Computed values

Within HSE06, the Ga_As-Ga_As associate in zinc-blende GaAs (charge +1, spin 1/2, about Cs symmetry, nucleus: Ga with 3 As at 2.44 to 2.46 Å and 1 Ga at 2.56 Å, 2.56 Å from the atom with the most spin, mean of 2 alike) (remark: the ground state is unsure; the isotropic part lacks core polarization) is found to have a gallium-69 contact hyperfine constant of 167 MHz and a dipolar hyperfine coupling T(⁶⁹Ga) (A∥ = A_iso + 2T) of 44.4 MHz.

Within HSE06, the Fe_Ga-P_N associate in wurtzite GaN (charge +1, spin 2, about C3v symmetry, nucleus: Ga with 4 N at 1.94 to 1.96 Å, 3.24 Å from the atom with the most spin, mean of 6 alike) (remark: may be spin-contaminated; the isotropic part lacks core polarization) is found to have a gallium-69 contact hyperfine constant of 10.2 MHz and a dipolar hyperfine coupling T(⁶⁹Ga) (A∥ = A_iso + 2T) of 1.48 MHz.

As on Si's site next to Ga on Si's site in alpha-quartz SiO2 [P3221] (charge -1, spin 1/2, about C1 symmetry, nucleus: Ga with 4 O at 1.80 to 1.82 Å, part of the defect, 3.25 Å from the atom with the most spin) was studied in DD-PBE0 on HSE06 geometries (remark: this charge is never the stable one; the isotropic part lacks core polarization), where its gallium-69 contact hyperfine constant equals 52.9 MHz and its dipolar hyperfine coupling T(⁶⁹Ga) (A∥ = A_iso + 2T) equals 3.12 MHz.

Within DD-PBE0 on HSE06 geometries, the Cu_Ga defect in 3C-GaP (charge -1, spin 1/2, about C1 symmetry, nucleus: Ga with 4 P at 2.34 to 2.37 Å, 3.87 Å from the atom with the most spin) (remark: the isotropic part lacks core polarization) is found to have a gallium-69 contact hyperfine constant of -26.8 MHz and a dipolar hyperfine coupling T(⁶⁹Ga) (A∥ = A_iso + 2T) of -0.62 MHz.

Within r2SCAN on HSE06 geometries, the C_O-S_O associate in β-Ga2O3 (charge +1, spin 1/2, on the O site with 3 Ga at a mean 1.91 Å and the O site with 3 Ga at a mean 1.91 Å, about C1 symmetry, nucleus: Ga with 5 O at 1.92 to 2.09 Å and 1 S at 2.35 Å, 3.32 Å from the atom with the most spin) (remark: this charge is never the stable one; the isotropic part lacks core polarization; in a test radical the isotropic part was over 25% off the all-electron value) is found to have a gallium-69 contact hyperfine constant of 52.7 MHz and a dipolar hyperfine coupling T(⁶⁹Ga) (A∥ = A_iso + 2T) of 3.32 MHz.

The Li_Zn-F_i associate in InGaZnO4 [P2/m] (Ga and Zn ordered in rows, charge -1, spin 1/2, about C1 symmetry, nucleus: Ga with 1 F at 1.87 Å and 5 O at 1.90 to 2.14 Å, 2.14 Å from the atom with the most spin) was studied in HSE06 (remark: the isotropic part lacks core polarization), where its gallium-69 contact hyperfine constant equals -40.6 MHz and its dipolar hyperfine coupling T(⁶⁹Ga) (A∥ = A_iso + 2T) equals 0.79 MHz.

The Ga_Al-Si_Al associate in alpha-Al2O3 (charge 0, spin 1/2, about C3 symmetry, nucleus: Ga with 3 O at 1.96 Å, part of the defect and with the most spin) was studied in PBEsol on HSE06 geometries (remark: this charge is never the stable one; the isotropic part lacks core polarization), where its gallium-69 contact hyperfine constant equals 7766 MHz and its dipolar hyperfine coupling T(⁶⁹Ga) (A∥ = A_iso + 2T) equals 4.57 MHz.

The Ga_Ge-Ga_Ge associate in argutite (GeO2) (charge 0, spin 1, about Cs symmetry, nucleus: Ga with 6 O at 1.87 to 2.08 Å, part of the defect, 2.04 Å from the atom with the most spin) was studied in r2SCAN on HSE06 geometries (remark: the isotropic part lacks core polarization; in a test radical the isotropic part was over 25% off the all-electron value), where its gallium-69 contact hyperfine constant equals -34.9 MHz and its dipolar hyperfine coupling T(⁶⁹Ga) (A∥ = A_iso + 2T) equals -0.69 MHz.

Within r2SCAN on HSE06 geometries, Ga on Al's site next to interstitial H in wurtzite AlN [P63mc] (charge 0, spin 1/2, about Cs symmetry, nucleus: Ga with 4 N at 1.94 to 1.95 Å, part of the defect, 2.46 Å from the atom with the most spin) (remark: this charge is never the stable one; the isotropic part lacks core polarization; in a test radical the isotropic part was over 25% off the all-electron value) is found to have a gallium-69 contact hyperfine constant of 20.5 MHz and a dipolar hyperfine coupling T(⁶⁹Ga) (A∥ = A_iso + 2T) of 1.38 MHz.

The Ga_Si-S_C associate in 4H-SiC (4H polytype, charge 0, spin 1/2, on the hexagonal site of C and the hexagonal site of Si, about C1 symmetry, nucleus: Ga with 3 C at 1.94 to 1.95 Å and 1 S at 2.28 Å, part of the defect, 3.63 Å from the atom with the most spin) was studied in HSE06 (remark: may not be the lowest state of this charge; the cell is far too small for this state; sensitive to the k-mesh; rough, as it's sensitive to the k-mesh; the isotropic part lacks core polarization), where its gallium-69 contact hyperfine constant equals 4.23 MHz and its dipolar hyperfine coupling T(⁶⁹Ga) (A∥ = A_iso + 2T) equals -0.19 MHz.